First-principles data

bare Ir(111), surface Ir atom (bonded to 9 Ir, and to C of the adsorbate; 0.1 Å above the adsorbate-free surface's top heavy atom; one of 2 alike) beside the adsorbed product of the step CoCp(CO)2 → Co(C5H5)(CO)* + CO*, coverage 0.98 per nm² by PBEsol ΔSCF on r2SCAN+rVV10 geometries (remark: its lab check passed, but had no case like this; the product may have lower forms) -> core-level Ir 4f7/2 binding energy (from the Fermi level, calibrated to one measured line) 60.43 eV, core-level Ir 4f7/2 binding-energy shift (relative to the substrate's own line) -0.37 eV